compound  system  functional  remark  shortest adsorbate–surface Cl–Ru distance [angstrom]
WCl$_{6}$ on clean RuAl(110)  molecular adsorption, coverage 1.00 nm⁻²  rev-vdW-DF2  at best metastable, as a reacted form is lower in r2SCAN+rVV10  2.41
atomic Cl adsorbed on Ru(0001), with a quarter layer of O in hcp hollows (2×2)  coverage 0.99 per nm²  r²SCAN+rVV10  -  2.48